DFT results

r2SCAN gives a neutral Cr vacancy in TaWCr4 (space group F-43m) (24-atom cell) a density of states within about 0.4 eV of the Fermi level of 0.978 states/eV per atom.